DFT results

crystal  symmetry  system  theory  calculated band gap [eV]  expt.
Ti-Co compound TiCo  Pm-3m  -1.2% [111] uniaxial strain  WC  0.00  unstrained TiCo (Pm-3m): band gap = 0 eV (a metal, no gap)